Calculated properties

According to HSE06@PBE, trigonal Mo4S3Se5 (space group P3m1) (P3m1 atomic arrangement with 30% mixed pairs) has a calculated bandgap of 1.01 eV.

At the DFT-PBEsol level, monoclinic Zr4PtZn (space group C2/m) shows a calculated bandgap of 0.00 eV.

At the DFT-PBEsol level, orthorhombic SiSn (space group Imm2) (+2.4% isotropic strain within the (001) plane) shows an a-axis length of 4.295 Å, a lattice constant b of 4.349 Å, a unit-cell parameter c of 17.61 Å, a crystal density of 4.447 g/cm³, a mean NN distance of 2.562 Å and a shortest Sn–X distance (X in the first shell) of 2.610 Å.

According to DFT-PBE, a sheet of VNbS4 (-1% uniaxial strain along a shortest lattice vector) has a WF of 5.94 eV.

At the MS2 level, a two-dimensional (2D) nanosheet of Cd2PCl (uniaxial strain εyy = +0.8%, y in-plane and ⊥ shortest lattice vector) (remark: doubtful) shows a CBM depth below vacuum of 4.39 eV.

At the DFT-PBEsol level, hexagonal WAl3N4 (space group P-6m2) (keeping the WMo3N4 lattice) shows an electronic density of states near the Fermi level (within about 0.2 eV) of 0.346 states/eV per atom.

According to DFT-PBEsol, tetragonal Fe5Co3Pt2 (space group P4/mmm) has a total magnetic moment per atom of 1.98 μ_B/atom.

At the DFT-PBEsol level, tetragonal HfGeO4 (hafnium germanate) (space group P-421m) (+2.4% isotropic strain within the (001) plane) shows a total (electronic + ionic) dielectric constant of 26.7.

At the GFN1-xTB (tight binding) level, Co4GeSi3 (space group R3) shows an average volume per atom of 11.6 Å3/atom.

At the DFT (LDA) level, Mg2SSe (space group P-4m2) shows an average volume per atom of 24.1 Å3/atom.

According to PW91, cubic lead zirconate has a calculated lowest direct bandgap of 2.416 eV.

According to HSE06@PBE, a sheet of Mg4I5Br3 has an ionization potential (IP) of 7.13 eV.

At the r²SCAN+SOC level, hexagonal Si2GeC (space group P63mc) (+3% isotropic strain within the (0001) plane) shows a density of states at the Fermi level of 0.129 states/eV per atom.

At the r²SCAN+rVV10 level, tetragonal GeSnO2 (space group P4mm) shows a minimum optical phonon frequency ω_min at the Γ point (imaginary modes negative) of 56.97 cm⁻¹.

According to DFT-PBEsol, α-sodium cobalt oxide has a calculated bandgap of 0.82 eV.

At the SevenNet-0 (machine-learned potential) level, orthorhombic In2SeS (space group Pmn21) shows a minimum optical phonon frequency ω_min at the Γ point (imaginary modes negative) of 19.25 cm⁻¹.

At the PBE0 level, Al4PN3 (space group P-43m) (on the lattice of Ga4PN3) (remark: doubtful: the step to a band edge, which was taken from another method's bands, may not hold here) shows a calculated bandgap of 1.32 eV.

At the SevenNet-0 (machine-learned potential) level, hexagonal Fe4C2AsCl (space group P-6m2) shows a formation energy per atom of 0.09 eV/atom.

At the DFT-PBE level, a two-dimensional (2D) nanosheet of MoO3 (molybdenum trioxide) shows a calculated bandgap of 1.68 eV.

At the DFT-PBEsol level, tetragonal CoAgAl2 (space group P4/mmm) (+1% [001] uniaxial strain) shows an a-axis length of 2.840 Å, a unit-cell parameter c of 6.765 Å, a crystal density of 6.719 g/cm³, a mean NN distance of 2.542 Å, a shortest Ag–X distance (X in the first shell) of 2.821 Å and a maximum first-shell Ag–neighbour separation r_max of 2.840 Å.

At the AM05 level, rhombohedral InBN2 (space group R3m) shows a me* of 0.17 mₑ.

At the MACE-MPA-0 (machine-learned potential) level, orthorhombic WMoC (space group Pnc2) shows an average volume per atom of 12.6 Å3/atom.

According to hybrid DFT (HSE06), monoclinic PdPtBr4 (space group Pc) has a calculated lowest direct bandgap of 2.170 eV.

According to DFT (LDA), cubic LuNiBi (space group F-43m) (keeping the LuNiSb lattice) has a total magnetic moment per atom of 0.00 μ_B/atom.